Computed values

Cu₂MoO₄ (space group Fddd) by the study of doping limits (r2SCAN, against HSE06's band edges) => EC − EF at the n-type doping limit 1.26 eV, p-type Fermi-level pinning energy above the valence-band maximum -0.09 eV, lesser of the p-type doping limit above EV and the n-type doping limit below EC -0.09 eV
Na₃TaSe₄ (space group P-42₁c) by the study of doping limits (r2SCAN+rVV10, against HSE06's band edges) => EC − EF at the n-type doping limit 0.50 eV
Mg₆SeS₅ (space group C2/m) by the study of doping limits (r2SCAN, against HSE06's band edges) => EC − EF at the n-type doping limit 0.05 eV, p-type Fermi-level pinning energy above the valence-band maximum 0.23 eV
alpha-AgVO₃ by the study of doping limits (r2SCAN, against HSE06's band edges) => EC − EF at the n-type doping limit 1.22 eV
Ge3As2Te6 (space group R-3m) by the study of doping limits (r2SCAN+rVV10, against HSE06's band edges) => EC − EF at the n-type doping limit 0.66 eV, p-type Fermi-level pinning energy above the valence-band maximum -0.11 eV
InAsSe₃ (space group Cmc2₁) by the study of doping limits (r2SCAN+rVV10, against HSE06's band edges) => EC − EF at the n-type doping limit 0.24 eV, p-type Fermi-level pinning energy above the valence-band maximum -0.03 eV, lesser of the p-type doping limit above EV and the n-type doping limit below EC -0.03 eV
LiCuSiS₃ (space group Cc) by the study of doping limits (r2SCAN+rVV10, against HSE06's band edges) => EC − EF at the n-type doping limit 1.28 eV
YSb₃Se₆ (space group P2₁/m) by the study of doping limits (r2SCAN+rVV10, against HSE06's band edges) => EC − EF at the n-type doping limit 0.23 eV, p-type Fermi-level pinning energy above the valence-band maximum 0.02 eV
LiNbO3-type ZnTiO₃ by the study of doping limits (r2SCAN, against HSE06's band edges) => EC − EF at the n-type doping limit 0.91 eV, p-type Fermi-level pinning energy above the valence-band maximum 2.04 eV
SrSnO2 (space group Pmmn) by the study of doping limits (r2SCAN+rVV10, against HSE06's band edges) => EC − EF at the n-type doping limit -0.47 eV, p-type Fermi-level pinning energy above the valence-band maximum 1.10 eV, lesser of the p-type doping limit above EV and the n-type doping limit below EC -0.47 eV
CaCd₃S₄ (space group Pmn2₁) by the study of doping limits (r2SCAN+rVV10, against HSE06's band edges) => EC − EF at the n-type doping limit -0.10 eV
ordered Sn₀.₇Ge₀.₃O₂ (space group P2/c) by the study of doping limits (r2SCAN, against HSE06's band edges) => EC − EF at the n-type doping limit -2.00 eV, p-type Fermi-level pinning energy above the valence-band maximum 1.25 eV